## hexagonal Ru2B3 (P63/mmc), Ru-site Pb (Pb(Ru)), sublattice concentration 1/16
r2SCAN meta-GGA results
unit cell dimension a: 2.939 Å
length of lattice vector c: 12.89 Å
avg. dopant–NN distance (7 neighbors): 2.415 Å
per-atom volume change ΔV/V_0: 3.080 %

## PbClBr (Pnma)
r2SCAN meta-GGA results
unit cell dimension a: 7.836 Å
b: 4.617 Å
length of lattice vector c: 9.310 Å
mass density: 6.361 g/cm3
average nearest-neighbor distance ⟨d_NN⟩: 2.939 Å
shortest interatomic distance: 2.904 Å

## orthorhombic Ba5SbP2 (Fmmm), neutral vacant Sb site (Va(Sb)), 32 atoms per supercell, pure elements as reference
HSE06 hybrid DFT results
remark: doubtful: it includes the strain energy of another functional's geometry
formation energy E_f: 3.67 eV

## La2BiO2 (I4/mmm), Y substituting for Bi, 1 in 5
HSE06 hybrid DFT results
substitution energy E_sub: 1.82 eV

## rhombohedral IrNi3Si4 (R3), Ni-site Mn (Mn(Ni)), sublattice concentration 1/12
HSE06 hybrid DFT results
remark: doubtful: it includes the strain energy of another functional's geometry
substitution energy E_sub: 1.16 eV

## tetragonal copper aluminium ditelluride (I-42d)
DFT (PBEsol) results
calculated largest energy gap near the Fermi level: 1.144 eV
calculated HOMO-LUMO energy gap ΔE_HL: 1.144 eV
measured: band gap 2.06 eV (chalcopyrite, 300 K)

## cubic YGaF6 (Fm-3m)
r2SCAN+D3(BJ)-ATM results
remark: doubtful
hole effective mass (harmonic mean over directions): 3.872 mₑ

## orthorhombic V3NiPt (Cmcm)
optB88-vdW results
DOS near E_F (about ±0.4 eV): 0.929 states/eV per atom

## trigonal Sn4PtSe10 (P-3m1)
HSE06 hybrid DFT results
calculated largest energy gap near the Fermi level: 0.505 eV
calculated HOMO-LUMO energy gap ΔE_HL: 0.505 eV

## orthorhombic Sr2GdO4 (Pbam)
HISS results
magnetic moment: 0.86 μB/atom

## rhombohedral NbCoNi3Ag (R3m)
DFT (PBEsol) results
DOS near E_F (about ±0.4 eV): 0.904 states/eV per atom
mixing enthalpy with respect to F-43m NbCo4Ag and F-43m NbNi4Ag: 8.719 meV atom⁻¹
polycrystalline shear modulus in the Voigt-Reuss-Hill approximation: 107.6 GPa
Young's modulus (Voigt–Reuss–Hill average): 278.7 GPa
highest Gamma-point phonon wavenumber of the calculated cell: 408.1 cm^-1
VRH Poisson's ratio: 0.295

## trigonal Ta3W4Mo2 (P-3m1), neutral antisite Ta on the W sublattice (Ta(W)) (next to 3 Mo, 4 Ta and 1 W), 36 atoms per supercell, pure elements as reference
MS-B86bl results
remark: doubtful: it includes the strain energy of another functional's geometry
formation energy E_f: 0.00 eV